Computed values

Formula, Case, Functional, Remark, Result
P diffusion along the coincidence interface of Rh(111) with O-terminated α-quartz SiO2(0001), "matched at 13:4 surface cells, rotated by 13.9°, SiO2 strained by -1.5% and -1.5%", RPBE, the same calculation in r2SCAN missed its lab check; an idealized interface, P_Rh–V_Rh pair migration barrier along [-101] 1.58 eV; P_Rh–V_Rh pair migration barrier along [1-21] 1.58 eV
P diffusion along the Σ3 (112)[1-10] symmetric tilt grain boundary in fcc Rh, -, RPBE, the same calculation in r2SCAN missed its lab check, P_Rh–V_Rh pair migration barrier along [1-10] 0.54 eV; P_Rh–V_Rh pair migration barrier along [11-1] 0.83 eV; P interstitial(cy) migration barrier along [1-10] 1.10 eV; P interstitial(cy) migration barrier along [11-1] 2.80 eV